Simulation summary

Formula, Case, Method, Remark, ⁷¹Ga quadrupolar coupling constant C_Q [MHz]
a-GaZnO (Ga:Zn = 5:1), "Ga atom (bonded to 4 O; 3.85 Å from the defect) at an O vacancy (charge +2; the missing O was bonded to 3 Ga; nearest metals Ga at 1.7 Å, Ga at 2.4 Å, Ga at 2.7 Å, Ga at 2.9 Å and Ga at 3.2 Å)", HSE06 on r2SCAN geometries, such values missed their lab check; a learned potential made the glass, 26.4
amorphous In-Ga-Zn-O (In:Ga:Zn = 2:2:1), "Ga atom (bonded to 4 O; 2.77 Å from the defect) at interstitial H (charge -1; as a hydroxyl; nearest metals In at 2.6 Å, Ga at 2.7 Å, In at 2.8 Å, Ga at 2.8 Å and In at 2.8 Å)", LAK on r2SCAN geometries, "such values missed their lab check; a learned potential made the glass; metals trap two of the electrons, and in HSE06 such forms are almost never as stable as charge +1; includes a lasting rearrangement of the glass", 13.7
amorphous In-Ga-Zn-O (In:Ga:Zn = 3:1:1), "Ga atom (bonded to 4 O; 3.88 Å from the defect) at interstitial H (charge -1; as a hydroxyl; nearest metals Zn at 2.5 Å, Ga at 2.7 Å, In at 2.7 Å, Zn at 2.7 Å and In at 2.9 Å)", LAK on r2SCAN geometries, "such values missed their lab check; a learned potential made the glass; it may ionize in a larger cell; metals trap two of the electrons, and in HSE06 such forms are almost never as stable as charge +1", -12.8
amorphous In-Ga oxide (In:Ga = 1:2), "Ga atom (bonded to 5 O; 2.91 Å from the defect) at an O vacancy holding two H (charge +2; as one H on metal and a hydroxyl; the missing O was bonded to 2 In and 1 Ga; nearest metals Ga at 1.9 Å, In at 2.3 Å, In at 2.4 Å, In at 3.4 Å and Ga at 3.5 Å)", LAK on r2SCAN geometries, "such values missed their lab check; a learned potential made the glass; includes a lasting rearrangement of the glass; the sign means little, as η is near 1", 19.6